Compound	Symmetry	System	Method	Remark	Highest-frequency Γ mode without LO–TO splitting [cm-1]
pyrochlore Lu2Zr2O7	Fd-3m	-	SevenNet-0 (machine-learned potential)	without LO-TO splitting	767
InAlPSb	R3m	(0001) biaxial strain, ε_∥ = +2%, ε_⊥ = 0	DFT-PBEsol	without LO-TO splitting	397
PbCaZr₂O₆	Cmmm	-	MACE-MPA-0 (machine-learned potential)	without LO-TO splitting	706
anti-CdCl2-type cesium oxide	-	(0001) biaxial strain, ε_∥ = -3.6%, ε_⊥ = 0	DFT-PBEsol	without LO-TO splitting	313
InAlO₃	Cm	-	SevenNet-l3i5+D3(BJ) (machine-learned potential)	without LO-TO splitting	759
LuInGa₂O₆	P3̄m1	biaxially strained by -3% in the (0001) plane	DFT-PBEsol	without LO-TO splitting	672
SrAl4	I4/mmm	+0.8% biaxial strain in the (100) plane	PET-MAD-S 1.6 (machine-learned potential)	without LO-TO splitting	348
Si₂GeSn	P3m1	-	DFT-PBE	without LO-TO splitting	418